DFT results

gas-phase reaction [ScH3]2 → 2 ScH3 | a collision-limit estimate on ωB97M-V//PBE0-D3(BJ) (remark: not checked against measurements; unsure, as CCSD(T) disagrees) | upper limit of log10 k∞ (k∞ in s⁻¹) at 200 °C -6.9 | upper limit of log10 k∞ (k∞ in s⁻¹) at 300 °C -2.4 | upper limit of log10 k∞ (k∞ in s⁻¹) at 400 °C 0.8
gas-phase reaction Al(allyl)3 → Al(allyl)2 + allyl | a collision-limit estimate on r2SCAN-D4//PBE0-D3(BJ) (remark: not checked against measurements) | upper limit of log10 k∞ (k∞ in s⁻¹) at 200 °C -5.9 | upper limit of log10 k∞ (k∞ in s⁻¹) at 300 °C -1.5 | upper limit of log10 k∞ (k∞ in s⁻¹) at 400 °C 1.6